1. La2Rh2Au (space group Cmmm): DFT-r2SCAN Rh–Au nearest-neighbor distance 2.72 angstrom, La–Rh nearest-neighbor distance 2.87 angstrom
2. ScPd6Au (space group P4/mmm): DFT-r2SCAN reflectance dip wavelength 650 nm, reflectivity at the dip wavelength 49 %
3. CeMg2TiN4 (space group Pmn2_1): r2SCAN with spin–orbit coupling r2SCAN band gap with spin-orbit coupling 1.54 eV
4. YFeIn (space group C2/m): DFT-r2SCAN distance between nearest iron atoms 2.35 angstrom, Fe–In nearest-neighbor distance 2.70 angstrom, Y–Fe nearest-neighbor distance 2.92 angstrom
5. Rb3Y3SnS8 (space group R-3m): r2SCAN+rVV10 shifted to the HSE06 gap refractive index in the long-wavelength limit 2.18, high-frequency relative permittivity 4.77, real refractive index (589 nm) 2.29, long-wavelength birefringence 0.144, optical birefringence at 589 nm 0.147, threshold energy for direct absorption of 1 per micrometer 1.78 eV
6. Sr3Mg2Zn7 (space group R-3m): DFT-r2SCAN 3d orbital population per Zn atom (occupied states) 10, E_F-referenced center of mass of the occupied Zn 3d partial DOS -7.28 eV
7. LaZnGa (space group P6_3mc): DFT-r2SCAN ΔE_f -0.63 eV/atom
8. Ba5In2As6 (space group Pbam): r2SCAN+rVV10 shifted to the HSE06 gap computed absorption onset energy minus bandgap 0.57 eV, threshold energy for direct absorption of 10 per micrometer 1.79 eV, absorption coefficient at 589 nm from direct transitions 23 per μm, ideal solar conversion efficiency of a 0.5 micron thick PV cell without phonon-assisted absorption 13.1 %
9. ZnNiTe (space group R3m): r2SCAN+rVV10 zinc 3d density of states at the Fermi energy per eV per zinc atom 0.019, nickel 3d density of states at the Fermi energy per eV per nickel atom 0.72, tellurium 5s density of states at the Fermi energy per eV per tellurium atom 0.007, tellurium 5p density of states at the Fermi energy per eV per tellurium atom 0.74
10. CaLa2ThN4 (space group I4/mmm): DFT-r2SCAN average net Bader charge per Ca atom 1.46 e, average net Bader charge per La atom 1.82 e, average net Bader charge per Th atom 2.32 e, average net Bader charge per N atom -1.86 e
11. CsHg2F8 (space group Immm): DFT-HSE06 computed band gap E_g 0.00 eV
12. BaPdSnBi (space group Cmcm): r2SCAN+rVV10 absorption cross section per particle volume (C_abs/V) for a small sphere immersed in water, 400 to 700 nm 23 μm²/μm³, absorption cross section per particle volume (C_abs/V) for a small sphere immersed in water, 700 to 1350 nm 7.1 μm²/μm³
13. LaMg3 (space group P6_3/mmc): DFT-r2SCAN width of the energy range where the principal components of Re ε differ in sign 0.00 eV, average imaginary part of the interband relative permittivity (800–2500 nm) 38
14. Sc4Mn4Si7 (space group I4/mmm): DFT-r2SCAN mean atomic volume 14.9 Å³ per atom
15. Ca5Rh2Sn (space group I4/mcm): DFT-r2SCAN mean atomic volume 27.2 Å³ per atom
16. Cd2UF8 (space group I-42m): r2SCAN+U shifted to the HSE06 gap threshold energy for direct absorption of 1 per micrometer 5.84 eV, computed absorption onset energy minus bandgap 2.54 eV, threshold energy for direct absorption of 10 per micrometer 7.16 eV, absorption coefficient at 589 nm from direct transitions 0.00 per μm, ideal solar conversion efficiency of a 0.5 micron thick PV cell without phonon-assisted absorption 0.4 %
17. Sc6Ge5 (space group Ibam): DFT-r2SCAN ΔE_f -0.89 eV/atom
18. Cs2USe3 (space group C2/m): r2SCAN+rVV10 net magnetization 0.00 μB per atom
19. CaBi2O5 (space group Cmcm): DFT-r2SCAN calcium 3d density of states at the Fermi energy per eV per calcium atom 0.037, bismuth 6s density of states at the Fermi energy per eV per bismuth atom 0.26, bismuth 6p density of states at the Fermi energy per eV per bismuth atom 0.042, oxygen 2p density of states at the Fermi energy per eV per oxygen atom 0.27
20. In2GaAlS6 (space group C2/c): DFT-r2SCAN bulk modulus 35 GPa
21. K2RuBr6 (space group C2/m): r2SCAN+rVV10 average spin moment per Ru atom including induced moments 2 Bohr magnetons
22. La3PtIn (space group C2/m): DFT-r2SCAN elastic stiffness C44 11.4 GPa, elastic stiffness C55 20.1 GPa, elastic stiffness C66 6.6 GPa, elastic stiffness C15 2.2 GPa, elastic stiffness C25 -5.8 GPa, elastic stiffness C35 0.6 GPa
23. FeIn2Te3Se (space group P1): r2SCAN+rVV10 elastic stiffness C24 3.2 GPa, elastic stiffness C25 0.3 GPa, elastic stiffness C26 -1.3 GPa, elastic stiffness C34 2.8 GPa, elastic stiffness C35 2.3 GPa, elastic stiffness C36 -0.9 GPa
24. C17H17N3O2 (space group P-1): r2SCAN+rVV10 2p orbital population per C atom (occupied states) 2.8, VBM-referenced center of mass of the occupied C 2p partial DOS -5.62 eV, 1s orbital population per H atom (occupied states) 0.7, VBM-referenced center of mass of the occupied H 1s partial DOS -6.39 eV, 2p orbital population per O atom (occupied states) 4.3, VBM-referenced center of mass of the occupied O 2p partial DOS -4.67 eV
25. CsInSn2F8 (space group P-1): DFT-HSE06 computed band gap E_g 4.42 eV
26. LaIr5P2 (space group Immm): DFT-r2SCAN ε″ (interband, 3 eV) 18, ε″ (interband, 5 eV) 9.6
27. Sr6MgAg5 (space group Immm): DFT-r2SCAN DOS at the Fermi level 0.91 per eV per atom
28. YScNpO6 (space group P-31c): DFT-r2SCAN mean atomic volume 13.8 Å³ per atom
29. C8H6ClN3O2S4 (space group P-1): r2SCAN+rVV10 2p orbital population per C atom (occupied states) 2.5, VBM-referenced center of mass of the occupied C 2p partial DOS -5.49 eV, 1s orbital population per H atom (occupied states) 0.6, VBM-referenced center of mass of the occupied H 1s partial DOS -5.32 eV, 2p orbital population per O atom (occupied states) 4.7, VBM-referenced center of mass of the occupied O 2p partial DOS -3.46 eV
30. VPd15Zn4 (space group P4/mmm): DFT-r2SCAN distance between nearest palladium atoms 2.71 angstrom, V–Pd nearest-neighbor distance 2.71 angstrom, Pd–Zn nearest-neighbor distance 2.72 angstrom
31. CsB5O6(OH)4·2H2O (space group C2/c): r2SCAN+rVV10 conduction-band mass along the layers 0.58 m_e, electron density-of-states effective mass 0.56 m_e, N_c at 300 K 1.1e+19 per cm³, energy separation to the next conduction band 0.78 eV, effective mass (holes) 16 m_e, effective hole mass in the layer plane 15 m_e
32. CsNpBr4 (space group Cmcm): r2SCAN+U computed lowest direct bandgap 2.77 eV, bandgap calculated with spin–orbit coupling (SOC) 2.60 eV